Simulation summary

crystal & system & theory & remark & energy relative to AbA BccB stacking [meV per unit cell] & interlayer gap Δz between the interfacial atomic planes [Å] & out-of-plane potential difference (top minus bottom, in vacuum) [mV] \\
\hline
bilayer of GaSe-type Ga2SSe (Se-Ga-Ga-S from the bottom) on H-MoTe2 midway between AbA BccB and AbA CaaC stacking & site letters run upward, cations lowercase and anions uppercase, layers constrained to equal in-plane lattice constants & r²SCAN+rVV10 & not checked against measurements & 17.34 & 3.577 & -167.6 \\